Nb6InSb (space group Pm-3), (211) surface, ending in 2 Nb over Nb2InSb
functional: DFT (r2SCAN)
tensile surface stress averaged over directions: 1.5 N/m

C40 TaGe2 (10-10) surface, terminated by a half layer of Ta, with 2 Ge beneath
functional: DFT (r2SCAN)
tensile surface stress averaged over directions: 1.2 N/m

monoclinic AuPdSe4 (10-1) surface (space group P2/m, #10), terminated by a half layer of Pd, with Se beneath
functional: DFT (r2SCAN)
tensile surface stress averaged over directions: -0.3 N/m

orthorhombic V2TiC (100) surface (space group Cmcm, #63), V2TiC-terminated, with V2TiC beneath
functional: DFT (r2SCAN)
tensile surface stress averaged over directions: 3.9 N/m

monoclinic C6H18N2O6S2Zn (110) surface (space group C2/c, #15), H-terminated, with C, O (out of HO), H (out of HO), Zn and S beneath
functional: r2SCAN+rVV10
tensile surface stress averaged over directions: -0.1 N/m

orthorhombic Al5Fe6Nb (011) surface (space group Immm, #71), terminated by a half layer of Al, with Fe, Al, Fe and Al beneath
functional: DFT (r2SCAN)
tensile surface stress averaged over directions: 0.9 N/m

rhombohedral InCdAsS (11-20) surface (space group R3m, #160), InCdAsS-terminated, with InCdAsS beneath
functional: r2SCAN+rVV10
tensile surface stress averaged over directions: 0.3 N/m

CdSnAsP (space group I212121), (001) surface, ending in half a plane of As over Sn
functional: r2SCAN+rVV10
tensile surface stress averaged over directions: 1.1 N/m